When Ni6Pd5Mn [P4/mmm, #123] is calculated with GGA-PBEsol, the electronic density of states near the Fermi level (within about 0.4 eV) is 1.456 states/eV per atom, the spin polarization near E_F is -37.22 % and the largest local spin magnetic moment μ_spin is 3.265 Bohr magnetons. We ran TPSS on In2AsSb [P4mm, #99] (started as P4mm) (remark: doubtful) and found that its electronic density of states near the Fermi level (within about 0.4 eV) is 0.369 states/eV per atom. We ran LDA on Mo4Ta2CN5 [P3m1, #156] (-1% biaxial strain in the (0001) plane) and found that its electronic density of states near the Fermi level (within about 0.4 eV) is 0.375 states/eV per atom. We ran LDA on Ga3N2Sb [P3m1, #156] and found that its electronic density of states near the Fermi level (within about 0.4 eV) is 0.222 states/eV per atom. We ran GGA-PBE on MnTe [Fm-3m, #225] (no spin) and found that its electronic density of states near the Fermi level (within about 0.4 eV) is 2.829 states/eV per atom and its E − E_FM (FM-initialized reference) is 1598 meV per Mn atom. We ran r²SCAN on Ni2CoRuSi8 [P4mm, #99] and found that its electronic density of states near the Fermi level (within about 0.4 eV) is 0.274 states/eV per atom. When Al7Ni5Co2 [P2/m, #10] is calculated with GGA-PBE, the electronic density of states near the Fermi level (within about 0.4 eV) is 0.501 states/eV per atom. When SnGe [Cm] is calculated with GGA-PBEsol, the electronic density of states near the Fermi level (within about 0.4 eV) is 0.133 states/eV per atom. When SnMo6S8 [R-3, #148] is calculated with LDA (remark: doubtful), the electronic density of states near the Fermi level (within about 0.4 eV) is 0.471 states/eV per atom. When Sn6CuAg5 [P-3m1, #164] (-1.5% biaxial strain in the (0001) plane) is calculated with LDA (VWN), the electronic density of states near the Fermi level (within about 0.4 eV) is 0.335 states/eV per atom. We ran GGA-PBEsol on NbZr3Hf2N6 [P3m1, #156] (+1.2% shear strain between [1-100] and [0001]) and found that its electronic density of states near the Fermi level (within about 0.4 eV) is 0.285 states/eV per atom, its total energy per atom referenced to zero strain is 0.696 meV/atom and its τ_shear is 1.647 GPa. When Re3WS3Se5 [Pm, #6] is calculated with LDA, the electronic density of states near the Fermi level (within about 0.4 eV) is 0.359 states/eV per atom.